{"formula": "OsTlO3", "sg": "R-3", "case": "neutral O vacancy, 40-atom cell", "xc": "DFT (PBEsol)", "net μ_spin per cell [μB]": 0.000, "largest local magnetic moment (spin contribution) [μB]": 0.714}
{"formula": "SrAgIn2", "sg": "Cmcm", "case": "neutral Sr vacancy, 32-atom cell", "xc": "r2SCAN meta-GGA", "average displacement of first-nearest-neighbor atoms away from the defect site [angstrom]": -0.085, "maximum host-atom displacement [angstrom]": 0.211}
{"formula": "wurtzite MgSe", "sg": "#186", "case": "sodium incorporated on the magnesium sublattice, 1 in 18", "xc": "GAM", "calculated largest gap near EF [eV]": 2.408, "calculated gap between the highest occupied and lowest unoccupied levels [eV]": 0.000, "expt.": "undoped MgSe (zinc blende, F-43m): band gap 4.05 eV (300 K)"}
{"formula": "Ti2Rh4Ni2B (101)", "sg": "#139", "case": "4.4 Å film", "xc": "r2SCAN meta-GGA", "nearest-neighbor distance averaged over all atoms [angstrom]": 2.103, "film thickness measured between the outermost atomic centers [angstrom]": 2.285, "minimum atomic pair distance r_min [angstrom]": 1.916}
{"formula": "Pt4Ni3Al2", "sg": "#12", "case": "palladium incorporated on the platinum sublattice (next to 4 Al, 4 Ni and 4 Pt), 1 in 16", "xc": "mBEEF", "DOS near EF (about ±0.4 eV) [states/eV per atom]": 0.964}
{"formula": "Au3Ag7", "sg": "#2", "case": "platinum incorporated on the gold sublattice (next to 10 Ag and 2 Au), 1 in 9", "xc": "DFT (PBEsol)", "substitution energy E_sub [eV]": 0.1}
{"formula": "Hf2Cu3Ga", "sg": "Fmmm", "case": "neutral Hf-on-Cu antisite (site 2 of 2), 36-atom cell, from the pure elements", "xc": "r2SCAN meta-GGA", "formation energy [eV]": 0.4}
{"formula": "BaLaAu2Sn2", "sg": "#164", "xc": "DFT (PBEsol)", "remark": "without LO-TO splitting", "top zone-centre optical mode [cm⁻¹]": 156}